{"formula": "monoclinic hafnium dioxide", "sg": "P2_1/c, no. 14", "case": "P on the Hf site, charge +1, C1 symmetry, local vibrational mode: the 4th highest of 4, mainly a stretch of O-P", "xc": "r²SCAN", "remark": "its lab check passed, but had no case like this; may lie within the host's longitudinal optical band", "harmonic isotopic shift on replacing ¹⁶O with ¹⁸O at a site 1.59 Å from the defect's P [cm-1]": -28.4}
{"formula": "diamond cubic elemental silicon", "sg": "Fd-3m, no. 227", "case": "S–N complex (S_Si–N_i), charge +1, Cs symmetry, local vibrational mode: the 2nd highest of 3", "xc": "r²SCAN", "isotopic shift in harmonic frequency on replacing the defect's ¹⁴N with ¹⁵N [cm-1]": -13.8, "harmonic frequency shift on substituting ³⁰Si for ²⁸Si at a neighboring site 1.73 Å from the defect N atom [cm-1]": -6.6}
{"formula": "4H-carborundum", "case": "Al–B complex (Al_Si–B_Si), 4H polytype, charge 0, Cs symmetry, local vibrational mode: the 3rd highest of 3, mostly of atoms other than the defect's B, in a phonon gap", "xc": "r²SCAN", "remark": "its lab check passed, but had no case like this; the structure may be metastable in r2SCAN", "harmonic wavenumber shift on replacing ¹²C with ¹³C at a neighboring site 1.61 Å from the defect B atom [cm-1]": -13.7}
{"formula": "alpha-quartz SiO2", "sg": "P3221", "case": "Al on Si's site next to Mg on Si's site, charge -1, C1 symmetry, local vibrational mode: the only one, an asymmetric O-O-Si stretch, in a phonon gap", "xc": "r²SCAN", "remark": "its lab check passed, but had no case like this; may lie within the host's longitudinal optical band", "harmonic ¹⁶O → ¹⁸O isotope shift for the defect O atom [cm-1]": -29.5}